| formula | symmetry | case | theory | volume per atom [Å3/atom] |
|---|---|---|---|---|
| Li₄S₆SiSn | #1 | +4.5% [100] uniaxial strain | PBEsol | 20.8 |